Q: What does rev-vdW-DF2 give for HCHO* on hfac-precovered Ir(111) (1.9 hfac/nm²) (1.61 nm² cell, hfac: hexafluoroacetylacetonate) (remark: this method missed its lab check on clean surfaces)?
A: The adsorption energy ΔE_ads (exothermic negative) is -1.05 eV.

Task: estimate the RPBE-D3//r2SCAN+rVV10 result for C2H4 adsorbed on Si(111), with one Cl on each top Si atom (coverage 0.87 per nm², intact) (remark: not checked against measurements).
Answer: adsorbate binding energy E_b (more negative = stronger binding) -0.17 eV

Task: estimate the optB88-vdW//rev-vdW-DF2 result for MoO2(acac)2 adsorbed on Mo(110) precovered with 5.7 CH3 per nm² (1.75 nm² cell, acac: acetylacetonate) (remark: the same calculation in rev-vdW-DF2 missed its lab check on clean surfaces).
Answer: adsorption energy ΔE_ads (exothermic negative) -4.15 eV

Task: estimate the ωB97M-V//r2SCAN+rVV10 result for CHF₃ on unpassivated In₀.₅Ga₀.₅As(110) (coverage 0.69 per nm², intact) (remark: the same calculation in r2SCAN+rVV10 missed its lab check; the alloy is an ordered stand-in).
Answer: adsorbate binding energy E_b (more negative = stronger binding) -0.34 eV

Q: What does rev-vdW-DF2//r2SCAN+rVV10 give for InMe3 adsorbed on diamond(111), with one H on each top C atom (coverage 1.14 per nm², intact) (remark: not checked against measurements)?
A: The adsorbate binding energy E_b (more negative = stronger binding) is -0.43 eV.

Task: estimate the RPBE//rev-vdW-DF2 result for Ru(dmpd)2 adsorbed on Ru(0001) precovered with 7.5 CO per nm² (1.59 nm² cell, dmpd: 2,4-dimethylpentadienyl) (remark: the same calculation in rev-vdW-DF2 missed its lab check on clean surfaces).
Answer: adsorption energy ΔE_ads (exothermic negative) 2.70 eV and coverage-induced change in adsorption energy from the clean surface (positive if weaker) 1.75 eV

Q: What does rev-vdW-DF2 give for atomic N adsorbed on TiN(111), with a full layer of F in the places of the next N (coverage 1.08 per nm²) (remark: not checked against measurements; an idealized termination; a bond of the surface opens)?
A: The adsorbate binding energy E_b (more negative = stronger binding) is -5.38 eV and the ΔE_ads relative to ½ N₂(g) is -0.22 eV.

Q: What does HSE06-D3//r2SCAN+rVV10 give for BCl₃ on Ge(100)-(2×1) bearing a SH–H pair on every dimer in the same-side (non-alternating) arrangement along the row (coverage 0.78 per nm², intact) (remark: not checked against measurements)?
A: The adsorbate binding energy E_b (more negative = stronger binding) is -0.76 eV.

Task: estimate the RPBE-D3//r2SCAN+rVV10 result for SiH3(NiPr2) adsorbed on chlorinated monoclinic HfO2(-111), with 2.3 terminal Cl and 6.9 bridging Cl per nm² (coverage 0.76 per nm², intact) (remark: not checked against measurements).
Answer: adsorbate binding energy E_b (more negative = stronger binding) -0.51 eV

Task: estimate the rev-vdW-DF2 result for HCl on Si-terminated CoSi₂(111) with 9.0 Cl atoms per nm² preadsorbed (1.12 nm² cell) (remark: this method missed its lab check on clean surfaces; the surface itself rearranges; may include a further rebuilding of the surface).
Answer: adsorption energy ΔE_ads (exothermic negative) -0.17 eV and coverage-induced change in adsorption energy from the clean surface (positive if weaker) 0.05 eV

Q: What does HSE06-D3//r2SCAN+rVV10 give for acetylacetone (enol) adsorbed on GaN(0001), with three F for every four top Ga atoms (coverage 0.95 per nm², intact) (remark: not checked against measurements; the slab has an unscreened polarization field; a bond of the surface opens)?
A: The adsorbate binding energy E_b (more negative = stronger binding) is -2.93 eV.

Task: estimate the r2SCAN+rVV10//rev-vdW-DF2 result for Rh(CH2CHCH2)(CO)2 adsorbed on Si-terminated MnP-type RhSi(011) (axes b < a < c) precovered with 3.8 CH2CHCH2 per nm² (1.58 nm² cell) (remark: the same calculation in rev-vdW-DF2 missed its lab check on clean surfaces; the layer has a lower arrangement that the search missed).
Answer: adsorption energy ΔE_ads (exothermic negative) -2.13 eV and coverage-induced change in adsorption energy from the clean surface (positive if weaker) 1.02 eV

Q: What does r2SCAN+rVV10//rev-vdW-DF2 give for SiH3N(CH3)2 adsorbed on Si-terminated IrSi(011) (axes b < a < c) precovered with 3.8 N(CH3)2 per nm² (1.57 nm² cell) (remark: the same calculation in rev-vdW-DF2 missed its lab check on clean surfaces; the layer rearranges into a higher form than its reference, and a lower one may exist; it may split as it lands)?
A: The adsorption energy ΔE_ads (exothermic negative) is -0.78 eV.

Q: What does rev-vdW-DF2//r2SCAN+rVV10 give for aniline adsorbed on bare anatase TiO2(001) (coverage 0.78 per nm², intact) (remark: the real surface's reconstruction is left out; the surface is metastable, as it has a lower form; a bond of the surface opens)?
A: The adsorbate binding energy E_b (more negative = stronger binding) is -1.72 eV.

Task: estimate the rev-vdW-DF2 result for SiH3CH3 adsorbed on Si-terminated C54-TiSi2(111) precovered with 3.9 (Cp) per nm² (1.82 nm² cell) (remark: this method missed its lab check on clean surfaces; the layer has a lower arrangement that the search missed).
Answer: adsorption energy ΔE_ads (exothermic negative) -0.32 eV

Q: What does optB88-vdW//rev-vdW-DF2 give for the CH₂CH₂CH₂CH₂CH₂CH₂CH₂CH₂ ring adsorbed on Rh(100) (remark: the same calculation in rev-vdW-DF2 missed its lab check)?
A: The adsorption energy ΔE_ads (exothermic negative) is -0.99 eV and the formation energy relative to CH₄(g) and H₂(g) is 4.47 eV.